TiCl4 adsorbed on a free monolayer of MoS2, with one top S in 16 missing, coverage 0.72 per nm², intact | r2SCAN+rVV10 (remark: not checked against measurements) | binding energy to the surface (negative if bound) -0.48 eV
Sn(NMe2)4 adsorbed on fluorinated β-Ga2O3(010), with 2.9 terminal F and 8.7 bridging F per nm², coverage 0.73 per nm², intact | r2SCAN+rVV10 (remark: the surface is metastable, as it has a lower form) | surface preparation energy (distortion to the adsorption geometry) 1.81 eV | deformation energy of the adsorbate 1.02 eV | E_int between the deformed adsorbate and surface -6.76 eV | nonlocal vdW term of the adsorption energy -0.97 eV
a-InGaZnO (In:Ga:Zn = 2:1:1), O atom (bonded to 1 In, 1 Ga and 1 Zn; to 1 In, 1 Ga and 2 Zn without the defect; 3.92 Å from the defect) at an O vacancy holding two H (charge +2; as one H on metal and a hydroxyl; the missing O was bonded to 3 In; nearest metals In at 1.9 Å, In at 2.1 Å, In at 2.3 Å, In at 3.1 Å and Ga at 3.3 Å) | DFT-r2SCAN (remark: such values missed their lab check; a learned potential made the glass) | ¹⁷O NMR quadrupolar coupling parameter C_Q 4.84 MHz | EFG asymmetry parameter η 0.43
amorphous MoO3 with 4.1 OH per nm² (a model of molybdenum's native oxide), reaction O-H* + Mo(cht)(CO)3 → O-Mo(CO)3(cht·H)* (Mo(cht)(CO)3 = tricarbonyl(cycloheptatriene)molybdenum), 1.46 nm² cell | r2SCAN+rVV10 (remark: this method missed its lab check on barriers; an electron probably moves on adsorption; its electronic state is in doubt; one patch of a glass that a learned potential made) | E_TS − E_IS, with the adsorbed state as initial state (IS) 2.05 eV
gaseous Sn(CH2SiMe3)Cl3, name: trichloro(trimethylsilylmethyl)tin | ωB97M-V//ωB97X-D3(BJ) (remark: not checked against measurements; the ion is at best metastable) | adiabatic IE 9.56 eV
clean (110) surface of tungsten, C atom (bonded to O and 2 C, and to 2 W of the surface) of intact adsorbed acetylacetone (enol), surface coverage 0.88 nm⁻² | r2SCAN ΔSCF on r2SCAN+rVV10 geometries (remark: its lab check passed, but had no case like this) | C 1s core-level binding energy (CLBE, Fermi-level reference, aligned to one measured peak) 286.27 eV
Hf0.5Zr0.5O2:(Sc,P) in the polar Pca2₁ phase, on 3.12% and 3.12% of cation sites respectively, zero stress, single Hf15Zr15ScPO64 SQS, single domain, axis 1 ∥ long axis, axis 3 ∥ P (fluorite reference) | r2SCAN+rVV10 (remark: not checked against measurements) | piezoelectric tensor component d33 -1.8 pm/V | piezoelectric tensor component d31 -3.4 pm/V | piezoelectric tensor component d32 -2.5 pm/V | piezoelectric tensor component d15 -2.6 pm/V | piezoelectric tensor component d24 7.5 pm/V | effective d33,f of a film clamped by its substrate, along c -3.74 pm/V
bare Ru(0001), O atom (bonded to C and Si, and to Ru of the surface) of intact adsorbed SiMe3(OMe), coverage 0.99 per nm² | r2SCAN ΔSCF on r2SCAN+rVV10 geometries (remark: not checked against measurements) | core-level O 1s binding-energy shift (relative to O bonded to C and Si in gaseous SiMe3(OMe), after adding the adsorbate-free surface's work function) 0.03 eV | initial-state part of the O 1s shift (relative to O bonded to C and Si in gaseous SiMe3(OMe), after adding the adsorbate-free surface's work function) 2.61 eV | final-state (screening) part of the O 1s shift (relative to O bonded to C and Si in gaseous SiMe3(OMe), after adding the adsorbate-free surface's work function) -2.58 eV
scandium trialuminide (Pm-3m), freestanding 0.71 nm (111) film, 3 atomic planes, ordered array of 3.5 F adatoms per nm² on the upper surface | RPBE on rescaled r2SCAN geometries (remark: this method missed its lab check on elements' work functions) | average work function of the top and bottom surfaces 4.14 eV
CuAl (C2/m), Cu(i), β = 125° | RPBE + transition-state theory with r2SCAN vibrations (remark: the same calculation in r2SCAN missed its lab check on diffusion in compounds; the path runs obliquely to this direction) | log10(D_defect,c / cm² s⁻¹) at 300 °C -13.2
amorphous indium-zinc oxide (5:1 In:Zn), O atom (bonded to 3 In; 3.50 Å from the defect) at an O vacancy holding two H (charge +2; as one H on metal and a hydroxyl; the missing O was bonded to 3 In; nearest metals In at 2.1 Å, In at 2.1 Å, In at 2.3 Å, In at 3.4 Å and In at 3.6 Å) | HSE06 on r2SCAN geometries (remark: such values missed their lab check; a learned potential made the glass; includes a lasting rearrangement of the glass) | ¹⁷O NMR quadrupolar coupling parameter C_Q 4.89 MHz
Si(100)-(2×1), with one H on each dimer atom, F atom (bonded to Si of the surface; one of 2 alike) of reacted F2 (split into 2 × F (on Si)), coverage 0.85 per nm² | r2SCAN+rVV10 (remark: other products may be lower) | adsorbate–substrate bond distance d(F–Si) 1.60 Å | vertical distance above the highest heavy atom of the adsorbate-free surface 1.3 Å
CHOH adsorbed on Ir(111) precovered with 7.8 CH per nm², 1.03 nm² cell | RPBE//rev-vdW-DF2 (remark: the same calculation in rev-vdW-DF2 missed its lab check on clean surfaces) | formation energy taking CH4(g), H2O(g) and H2(g) as reference states 2.08 eV | adsorption energy penalty vs. the clean surface (positive = weaker binding) 0.52 eV
an adatom of B on free-standing monolayer h-BN | r2SCAN+rVV10 + SOC (remark: the conduction band edge is a weakly bound state; such values missed their lab check) | (+/0) defect level below the bottom of the conduction band 3.81 eV | (0/-) defect level below the bottom of the conduction band 1.35 eV
gaseous TeBr3, name: tellurium tribromide | ωB97M-V//ωB97X-D3(BJ) | Br 4p AO contribution to the ionized MO (vertical ionization) 49 % | Te 5p AO contribution to the ionized MO (vertical ionization) 47 % | rms radius of the orbital vacated by ionization without geometry relaxation 2.3 Å
clean TiN(100) vs. a-SiO2 with 4.1 OH/nm², initial uptake of MoO2Br2 after the inhibitor bis(dimethylamino)dimethylsilane (100 Pa; a full layer wherever it stays), precursor partial pressure 10 Pa | transition-state theory on r2SCAN+rVV10 (no better than guessing on published processes) (remark: this method missed its lab check on sticking probabilities; first steps on ideal surfaces, not a film's selectivity; one patch of a glass that a learned potential made; the slab has a lower form; this approach missed its lab check on selectivity) | decades of uptake selectivity, TiN(100) over SiO2, at 250 °C 4.5